Computed values

* AgAlSiSe4 in I-4: r2SCAN heat of formation -0.64 eV/atom
* Sr3Cu4Zn4 in Immm: r²SCAN+rVV10 heat of formation -0.12 eV/atom
* Co in Fm-3m, interstitial He: r2SCAN V(host + one He atom) − V(host) 7.6 Å3, change in total magnetization of the cell upon insertion of one He atom 0.20 μB
* Y5AgTe4 in I4/m: r²SCAN+rVV10 heat of formation -1.30 eV/atom
* TaNb2Pd in Cmmm, (001) surface: RPA, on RPBE's structures ΔE_ads of CO at the RPA level -2.03 eV
* La5Ru19P12 in P-62m, (10-10) face: r2SCAN H adsorption energy (r2SCAN) -0.99 eV
* YSc3O6 in P2_1/m: r²SCAN+rVV10 mass density 4.65 g/cc, energy above the lowest-energy combination of other phases 29 meV per atom, cohesive energy 7.30 eV/atom
* ZrNiGe in P-62m: r2SCAN total magnetic moment per atom 0.00 μB per atom